First-principles data

compound; case; method; remark; result
amorphous gallium zinc oxide with an atomic Ga:Zn ratio of 1:5; "Zn atom (bonded to 4 O; 2.64 Å from the defect) at an O vacancy (charge +2; the missing O was bonded to 4 Zn; nearest metals Zn at 2.0 Å, Zn at 2.2 Å, Zn at 2.6 Å, Zn at 2.9 Å and Zn at 3.3 Å)"; DFT (r2SCAN); "such values missed their lab check; a learned potential made the glass; the sign means little, as η is near 1"; "⁶⁷Zn quadrupole coupling C_Q (eQV_zz/h) 11.1 MHz; EFG tensor asymmetry 0.98"
amorphous gallium zinc oxide with an atomic Ga:Zn ratio of 1:2; "Zn atom (bonded to 4 O; to 5 O without the defect; 3.70 Å from the defect) at an O vacancy (charge 0; the missing O was bonded to 1 Ga and 3 Zn; nearest metals Zn at 1.4 Å, Zn at 1.8 Å, Zn at 1.8 Å, Ga at 3.2 Å and Zn at 3.2 Å)"; HSE06 on r²SCAN geometries; "such values missed their lab check; a learned potential made the glass; includes a lasting rearrangement of the glass; the sign means little, as η is near 1"; ⁶⁷Zn quadrupole coupling C_Q (eQV_zz/h) -28.0 MHz
amorphous indium zinc oxide with an atomic In:Zn ratio of 1:5; "Zn atom (bonded to 4 O; 3.36 Å from the defect) at interstitial H (charge -1; as H on metal; nearest metals Zn at 1.7 Å, In at 1.9 Å, Zn at 2.7 Å, Zn at 2.8 Å and Zn at 3.0 Å)"; LAK on r²SCAN geometries; "such values missed their lab check; a learned potential made the glass; usually not the lowest form at this charge; includes a lasting rearrangement of the glass"; ⁶⁷Zn quadrupole coupling C_Q (eQV_zz/h) -15.5 MHz
amorphous InGaZnO_x (In/Ga/Zn molar ratio 1/1/2); "Zn atom (bonded to 3 O and 1 H; to 4 O without the defect; 1.87 Å from the defect) at an O vacancy holding two H (charge 0; as two H on metals; the missing O was bonded to 1 Ga and 2 Zn; nearest metals Ga at 1.9 Å, Zn at 1.9 Å, Zn at 2.1 Å, Zn at 3.1 Å and Ga at 3.3 Å)"; HSE06 on r²SCAN geometries; "such values missed their lab check; a learned potential made the glass"; ⁶⁷Zn quadrupole coupling C_Q (eQV_zz/h) 29.7 MHz
amorphous In-Zn oxide (In:Zn = 1:3); "Zn atom (bonded to 4 O; 2.54 Å from the defect) at interstitial H (charge +1; as a hydroxyl; nearest metals Zn at 2.3 Å, Zn at 2.5 Å, In at 2.6 Å, In at 2.9 Å and Zn at 2.9 Å)"; DFT (r2SCAN); "such values missed their lab check; a learned potential made the glass; includes a lasting rearrangement of the glass"; "⁶⁷Zn quadrupole coupling C_Q (eQV_zz/h) -19.0 MHz; EFG tensor asymmetry 0.53"
amorphous indium zinc oxide with an atomic In:Zn ratio of 1:2; "Zn atom (bonded to 5 O; 2.09 Å from the defect) at an O vacancy (charge +2; the missing O was bonded to 1 In and 3 Zn; nearest metals Zn at 2.0 Å, Zn at 2.1 Å, Zn at 2.5 Å, In at 2.8 Å and In at 2.9 Å)"; HSE06 on r²SCAN geometries; "such values missed their lab check; a learned potential made the glass; includes a lasting rearrangement of the glass"; ⁶⁷Zn quadrupole coupling C_Q (eQV_zz/h) 17.3 MHz
amorphous InGaZnO_x (In/Ga/Zn molar ratio 1/3/6); "Zn atom (bonded to 4 O; 3.31 Å from the defect) at interstitial H (charge -1; as H on metal; nearest metals Ga at 1.6 Å, Ga at 2.0 Å, Ga at 2.9 Å, In at 3.0 Å and Zn at 3.3 Å)"; HSE06 on r²SCAN geometries; "such values missed their lab check; a learned potential made the glass; usually not the lowest form at this charge"; ⁶⁷Zn quadrupole coupling C_Q (eQV_zz/h) -33.5 MHz
amorphous indium zinc oxide with an atomic In:Zn ratio of 1:1; "Zn atom (bonded to 4 O; 3.62 Å from the defect) at an O vacancy with one H 2.2 Å away (charge -1; as H on metal; the missing O was bonded to 2 In and 1 Zn; the metals nearest to the vacant site are Zn at 1.7 Å, In at 1.7 Å, In at 1.9 Å, Zn at 3.1 Å and Zn at 3.5 Å)"; HSE06 on r²SCAN geometries; "such values missed their lab check; a learned potential made the glass; it may ionize in a larger cell; metals trap two of the electrons, and in HSE06 such forms are almost never as stable as charge +1"; ⁶⁷Zn quadrupole coupling C_Q (eQV_zz/h) 29.7 MHz
amorphous gallium zinc oxide with an atomic Ga:Zn ratio of 1:1; "Zn atom (bonded to 3 O; 2.37 Å from the defect) at interstitial H (charge -1; as a hydroxyl; nearest metals Zn at 2.4 Å, Zn at 2.5 Å, Ga at 2.6 Å, Zn at 2.7 Å and Ga at 2.9 Å)"; DFT (r2SCAN); "such values missed their lab check; a learned potential made the glass; metals trap two of the electrons"; "⁶⁷Zn quadrupole coupling C_Q (eQV_zz/h) 47.4 MHz; EFG tensor asymmetry 0.83"
InGaZnO4 in the amorphous phase; "Zn atom (bonded to 4 O; 3.97 Å from the defect) at an O vacancy with one H 2.3 Å away (charge +1; as H on metal; the missing O was bonded to 1 In, 1 Ga and 2 Zn; the metals nearest to the vacant site are Ga at 2.0 Å, Zn at 2.2 Å, Zn at 2.4 Å, In at 3.0 Å and Ga at 3.1 Å)"; HSE06 on r²SCAN geometries; "such values missed their lab check; a learned potential made the glass; the sign means little, as η is near 1"; ⁶⁷Zn quadrupole coupling C_Q (eQV_zz/h) 18.5 MHz
amorphous InGaZnO_x (In/Ga/Zn molar ratio 1/1/4); "Zn atom (bonded to 4 O; 2.43 Å from the defect) at interstitial H (charge +1; as a hydroxyl; nearest metals Zn at 2.4 Å, In at 2.5 Å, Zn at 2.5 Å, In at 2.6 Å and Zn at 2.7 Å)"; DFT (r2SCAN); "such values missed their lab check; a learned potential made the glass; includes a lasting rearrangement of the glass"; "⁶⁷Zn quadrupole coupling C_Q (eQV_zz/h) 22.3 MHz; EFG tensor asymmetry 0.23"
amorphous gallium zinc oxide with an atomic Ga:Zn ratio of 2:1; "Zn atom (bonded to 4 O; 1.76 Å from the defect) at an O vacancy (charge +2; the missing O was bonded to 2 Ga and 1 Zn; nearest metals Zn at 1.8 Å, Ga at 2.1 Å, Ga at 2.6 Å, Zn at 3.0 Å and Ga at 3.3 Å)"; LAK on r²SCAN geometries; "such values missed their lab check; a learned potential made the glass; the sign means little, as η is near 1"; ⁶⁷Zn quadrupole coupling C_Q (eQV_zz/h) 12.2 MHz
amorphous In-Ga-Zn oxide (In:Ga:Zn = 2:1:3); "Zn atom (bonded to 4 O; to 5 O without the defect; 2.43 Å from the defect) at an O vacancy holding one H (charge -1; as H on metal; the missing O was bonded to 1 In and 3 Zn; nearest metals Zn at 2.0 Å, Zn at 2.2 Å, In at 2.2 Å, Zn at 2.4 Å and Zn at 3.2 Å)"; DFT (r2SCAN); "such values missed their lab check; a learned potential made the glass; it may ionize in a larger cell; metals trap two of the electrons, and in HSE06 such forms are almost never as stable as charge +1"; "⁶⁷Zn quadrupole coupling C_Q (eQV_zz/h) 44.5 MHz; EFG tensor asymmetry 0.07"
amorphous InGaZnO_x (In/Ga/Zn molar ratio 2/3/1); Zn atom (bonded to 4 O at 1.96 to 2.02 Å), pristine structure from quench run 3; LAK on r²SCAN geometries; "such values missed their lab check; a learned potential made the glass"; ⁶⁷Zn quadrupole coupling C_Q (eQV_zz/h) 20.0 MHz